With transition-state theory on HSE06-D3(BJ)//r²SCAN+rVV10 with a ωB97M-V cluster correction, we obtain for the etch step (*O)Si(OH)3 + H2O(g) + H2O(g) → *OH + H2O(g) + Si(OH)4(g) (H2O breaking the last Si-O back bond, with a second H2O as the proton's relay; once the site has reacted with 1 H2O) on α-quartz SiO2(0001) with 9.7 geminal silanols per nm² (1.44 nm² cell) (remark: r2SCAN+rVV10 missed its lab check on barriers; a higher saddle may lie on the way; the products lie above the transition state) a log10 of the elementary-step rate constant in s⁻¹ from the adsorbed state at T = 25 °C of -27.1, a log10 of the elementary-step rate constant in s⁻¹ from the adsorbed state at T = 250 °C of -10.7 and a log10 of the elementary-step rate constant in s⁻¹ from the adsorbed state at T = 600 °C of -2.0.
With transition-state theory on HSE06-D3(BJ)//r²SCAN+rVV10, we obtain for the etch step (*Si)2SiCl2 → the surface without it + SiCl2(g) (SiCl2 leaving; once the site has reacted with 1 HCl) on Si(111), with one Cl on each top Si atom (1.15 nm² cell) (remark: r2SCAN+rVV10 missed its lab check on barriers; includes the strain of a crowded layer; the products lie above the transition state) a lg(k/s⁻¹) for passage over the barrier at 25 °C of -18.8, a lg(k/s⁻¹) for passage over the barrier at 250 °C of -4.4 and a lg(k/s⁻¹) for passage over the barrier at 600 °C of 3.2.
Calculations on the reaction N-Hf(NMe2)3* + NH3 → N-Hf(NH2)(NMe2)2* + HNMe2 (co-reactant's ligand exchange; following N-H* + Hf(NMe2)4 → N-Hf(NMe2)3* + HNMe2; the grafted Hf is bonded to one NH and one NH2 of the surface) on β-Si3N4(0001) surface with 6.0 NH2/nm² and 6.0 NH/nm² (1.50 nm² surface cell) with transition-state theory on ωB97M-V//r²SCAN+rVV10 (remark: r2SCAN+rVV10 missed its lab check on barriers) yield a log10 k_ads→TS (k in s⁻¹) at 300 °C of 5.0 and a log10 k_ads→TS (k in s⁻¹) at 400 °C of 6.2.
With transition-state theory on rev-vdW-DF2//r²SCAN+rVV10, we obtain for the reaction GeH3* → GeH2* + H* (decomposition of an adsorbed fragment; the group's H moves to a surface Si atom that is three or more bonds from its site, and its Ge atom bonds to a surface Si atom that is bonded to its site) at the two atoms of one dimer (Si-GeH3 and Si-H) on otherwise clean 2×1-reconstructed Si(001) with one C atom at the closest like top site that shares no bond with the site (2.36 nm² surface cell) (remark: r2SCAN+rVV10 missed its lab check on barriers; a bare dimer is flat rather than buckled in some state; a higher saddle may lie on the way; a spin crossing wasn't calculated; a structure isn't fully relaxed) a log10[k(400 °C)/s⁻¹] of 5.9, a log10[k(600 °C)/s⁻¹] of 7.4, a log10[k(800 °C)/s⁻¹] of 8.3 and a log10[k(1000 °C)/s⁻¹] of 8.9.
With transition-state theory on HSE06-D3(BJ)//r²SCAN+rVV10 with a ωB97M-V cluster correction, we obtain for the reaction Si4H10(g) → Si2H5* + Si2H5* (dissociative adsorption) at two bonded surface atoms (bare Ge and bare Ge) on H-covered Ge(110) surface, apart from the reacting sites (1.36 nm² surface cell) (remark: r2SCAN+rVV10 missed its lab check on barriers) a log10 k_ads→TS (k in s⁻¹) at 300 °C of 3.6, a log10 k_ads→TS (k in s⁻¹) at 400 °C of 4.9 and a log10 k_ads→TS (k in s⁻¹) at 500 °C of 5.9.
With transition-state theory on r²SCAN+rVV10, we obtain for the reaction GaCl3(g) → GaCl2* + Cl* (dissociative adsorption; GaCl2 goes to the N rest atom and Cl to the Ga adatom) at an adatom and the nearest rest atom (bare Ga and bare N) on clean (2×2)-reconstructed GaN(000-1) with gallium adatoms (1.05 nm² surface cell) (remark: this method missed its lab check on barriers) a log10 k_ads→TS (k in s⁻¹) at 700 °C of 10.8, a log10 k_ads→TS (k in s⁻¹) at 900 °C of 11.2 and a log10 k_ads→TS (k in s⁻¹) at 1100 °C of 11.5.
With transition-state theory on RPBE//r²SCAN+rVV10, we obtain for the reaction C(CH3)3* → H* + CH2C(CH3)2(g) (β-hydride elimination; the group's β H atom goes to a surface Ge atom that is two bonds from its site) at the two atoms of one dimer (Ge-C(CH3)3 and Ge-H) on (001)-(2×1) surface of Si with a Ge surface layer one atom thick, clean away from the reaction site (2.36 nm² surface cell) (remark: not checked against measurements; a spin crossing wasn't calculated; a state with two lone dangling bonds may have a lower, spin-polarized form) a log10[k(400 °C)/s⁻¹] of 0.3, a log10[k(600 °C)/s⁻¹] of 3.3, a log10[k(800 °C)/s⁻¹] of 5.2 and a log10[k(1000 °C)/s⁻¹] of 6.5.
With transition-state theory on r²SCAN+rVV10, we obtain for the ligand transfer F* + Hhfac → hfac* + HF, which hands hfac to a top Al atom (originally bonded to 6 F) on alpha-AlF3 (01-12), 6-fold coordinated site (1.92 nm² surface cell) (remark: this method missed its lab check on barriers) a log10 k_ads→TS (s⁻¹) at 150 °C, adsorbed state as reactant of -2.4, a log10 k_ads→TS (s⁻¹) at 250 °C, adsorbed state as reactant of 0.6 and a log10 k_ads→TS (s⁻¹) at 350 °C, adsorbed state as reactant of 2.7.
Calculations on the reaction O-Zr(NMe2)3* + H2O → O-Zr(NMe2)2(OH)* + HNMe2 (co-reactant's ligand exchange; following O-H* + Zr(NMe2)4 → O-Zr(NMe2)3* + HNMe2; the grafted Zr is bonded to two O of the surface) on hydroxylated monoclinic ZrO2(-111) with 4.5 bridging OH/nm² (1.33 nm² surface cell) with transition-state theory on RPBE//r²SCAN+rVV10 (remark: r2SCAN+rVV10 missed its lab check on barriers; a higher saddle may lie on the way; the barrier may be largely the molecule's release from another site) yield a log10 k_ads→TS (k in s⁻¹) at 400 °C of 5.1.
Calculations on the reaction WF5* → WF4* + F* (further dissociation; following WF6 → WF5* + F*; the grafted W is bonded to four Mo of the surface) on bare Mo(110) (1.12 nm² cell) with transition-state theory on rev-vdW-DF2//r²SCAN+rVV10 (remark: not checked against measurements) yield a log10[k(100 °C)/s⁻¹] of 10.4, a log10[k(200 °C)/s⁻¹] of 10.8, a log10[k(300 °C)/s⁻¹] of 11.0 and a log10[k(400 °C)/s⁻¹] of 11.2.
With transition-state theory on r²SCAN+rVV10, we obtain for the reaction H* + H* → H2(g) (recombinative desorption) at neighbouring atoms of two dimers in one row (Ge-H and Ge-H) on H:Ge(001)-2×1 with one Ga atom paired with the first atom in its dimer (Ga without H, 2.56 nm² supercell) (remark: this method missed its lab check on barriers) a log10[k(300 °C)/s⁻¹] of -0.5, a log10[k(400 °C)/s⁻¹] of 1.5 and a log10[k(500 °C)/s⁻¹] of 3.0.
Calculations on the reaction AlMe3 → AlMe2* + Me* (dissociative adsorption) on bare monoclinic HfO2(-111) (1.31 nm² supercell) with transition-state theory on HSE06-D3(BJ)//r²SCAN+rVV10 (remark: r2SCAN+rVV10 missed its lab check on barriers) yield a log10 surface reaction rate constant (s⁻¹, from the adsorbed state, 100 °C) of 6.1, a log10 surface reaction rate constant (s⁻¹, from the adsorbed state, 200 °C) of 7.6, a log10 surface reaction rate constant (s⁻¹, from the adsorbed state, 300 °C) of 8.6 and a log10 surface reaction rate constant (s⁻¹, from the adsorbed state, 400 °C) of 9.2.